HSE06 hybrid DFT predicts that Ta_{Si} in zinc-blende Si0.5Ge0.5 (space group F-43m) (atomically ordered alloy, net magnetization 0 μB/cell (q = +1), 1 μB/cell (q = 0), metastable structure at q = +1) has a charge-state transition level (0/+) referenced to the VBM of 0.10 eV and a charge-state transition level (0/+) under the CBM of 0.99 eV. B3LYP-D4/C-PCM with no outer waters gives the aqueous [Zn(C2H3N4)(H2O)5]⁺ ion (octahedral, singlet, ligand bound by 1 ring N; ligand, in any protonation state: 3-amino-1,2,4-triazole) a Zn–N(ring) bond length of 2.047 Å, a shortest Zn–O(water) distance of 2.134 Å and a longest Zn–OH2 bond length of 2.196 Å. r²SCAN+rVV10//rev-vdW-DF2 gives the dissociation of adsorbed COH into adsorbed CO and H on Ru(0001) (remark: the same calculation in rev-vdW-DF2 missed its lab check) an activation barrier relative to the adsorbed reactant of 1.03 eV. r²SCAN-D4//ωB97X-D3(BJ) gives the gas-phase dissociative electron attachment e⁻ + TaEtCl3 → TaEtCl2⁻ + Cl (remark: not checked against measurements; a ground state's spin is unsure) a minimum energy thermochemically required for the reaction at 0 K of 3.77 eV. r²SCAN-D4//ωB97X-D3(BJ) gives the gas-phase dissociation SiMe2Et → SiMeEt + CH3 (remark: not checked against measurements) a BDE(0 K) of 2.79 eV. r²SCAN-D4//ωB97X-D3(BJ) predicts that the gas-phase dissociative ionization e⁻ + GaCl3(OMe2) → GaCl2(OMe2) + Cl⁺ + 2 e⁻ (remark: not checked against measurements) has a minimum energy thermochemically required for the reaction at 0 K of 17.39 eV. LAK on r²SCAN geometries predicts that an O atom (bonded to 1 In, 1 Ga and 1 Zn at 1.86 to 2.11 Å) in a-InGaZnO4 at a low density of 5.53 g/cm³ (undefected host, quenched structure no. 7) (remark: such values missed their lab check; a learned potential made the glass) has a C_Q(¹⁷O) of 4.05 MHz. PW6B95-D3(BJ)//ωB97X-D3(BJ) predicts that the pre-reactive complex for gas-phase ligand exchange between ScCl3 and Si2H6 to form ScHCl2 and SiH3SiH2Cl (spin singlet) (remark: not checked against measurements) has a ΔH_298 with respect to the isolated reactants of -51.0 kJ/mol. DFT (PBEsol) predicts that the band of the Si-O stretch of O bonded to two Hf and Si (mixed with the skeletal bend at Si bonded to three C and O; one mode per cell) at the reacting site after the step SiMe3(NMe2) → SiMe3* + NMe2* on bare monoclinic HfO2(-111) (1.3 nm² cell) (remark: such values missed their lab check in r2SCAN+rVV10; the product may have lower forms) has a harmonic vibrational frequency of 861 1/cm. ωB97M-V//r²SCAN+rVV10 predicts that the reaction Al(HCOO)2* + F* → AlF(HCOO)2(g) at the added Al atom (originally bonded to 5 F) on α-AlF3(01-12) + 1 AlF3 (1.92 nm² surface cell) (remark: not checked against measurements) has an energy change on desorption of the etch product of 4.27 eV. r2SCAN meta-GGA gives bcc Mo(110) under a thin melt-quenched Ru layer (layer coverage 28 nm⁻², mean over 2 configurations, surface supercell area 112 Å²) (remark: not checked against measurements; a learned potential made the layer; so thin a layer can crystallize, which makes the result depend on the cell; the samples are probably one ordered structure) a k∥-conserving fraction of electron reflection of 0.57 and an interband reflection probability of electrons of 0.19. PBE0-D3(BJ)//ωB97X-D3(BJ) gives the homogeneous gas-phase protolytic reaction between Ga(CH3)3 and N2H4 producing Ga(NH2NH)(CH3)2 and CH4 (remark: the same calculation in ωB97M-V missed its lab check on activation energies) an enthalpic barrier at 298 K from infinitely separated reactants along the singlet reaction path of 51.2 kJ/mol. harmonic transition-state theory on optB88-vdW//rev-vdW-DF2 gives the reaction Ni(CH2CHCH2)(Cp)* + O* → Ni(cyclo[CCHCHCHCH])(CH2CHCH2)* + OH* on Ni(111) (remark: the same calculation in rev-vdW-DF2 missed its lab check on barriers; a lower minimum lies just before the saddle) a 200 °C forward rate constant per site at unit coverages, log10(k/s⁻¹) of 3.0, a 300 °C forward rate constant per site at unit coverages, log10(k/s⁻¹) of 4.7 and a 400 °C forward rate constant per site at unit coverages, log10(k/s⁻¹) of 6.0. HSE06 ΔSCF on r²SCAN+rVV10 geometries predicts that a C atom (in a molecule with no bond to the surface; bonded to 3 H and N; one of 2 alike) of intact adsorbed HNMe2 on OH-terminated α-quartz SiO2(0001) with 9.7 OH nm⁻² as geminal silanols (coverage = 0.70/nm2) (remark: not checked against measurements) has a core-level C 1s binding-energy shift (relative to C bonded to 3 H and N in gaseous HNMe2) of 0.98 eV. DFT-LDA predicts that Pca2_1 HfO2:(Al,Ce) with 6.25% Al and 3.12% Ce on the cation sublattice and 1.56% charge-compensating V_O on the O sublattice (zero stress, single Hf29Al2CeO63 SQS, single domain, axis 1 ∥ long axis, axis 3 ∥ P (fluorite reference)) (remark: not checked against measurements) has a piezoelectric tensor element e33 of -1.73 C/m2, a piezoelectric tensor element e31 of -1.11 C/m2, a piezoelectric tensor element e32 of -1.48 C/m2, a piezoelectric tensor element e15 of -0.08 C/m2 and a piezoelectric tensor element e24 of 0.80 C/m2. transition-state theory on r²SCAN+rVV10 gives the etch step (*N)2(*NH)GeF + HCl(g) → (*N)2GeClF···*NH2 (HCl adding across the Ge-N back bond (to *NH); Ge in place of the reacting Si atom) on β-Si3N4(0001) (NH2: 6.0 nm⁻², NH: 6.0 nm⁻²) (1.50 nm² surface cell) (remark: this method missed its lab check on barriers; a higher saddle may lie on the way) a log10 of the forward rate per vacant site (s⁻¹) from the gas at a reactant partial pressure of 1 Torr and 250 °C of 0.6 and a log10 of the forward rate per vacant site (s⁻¹) from the gas at a reactant partial pressure of 1 Torr and 600 °C of 1.4.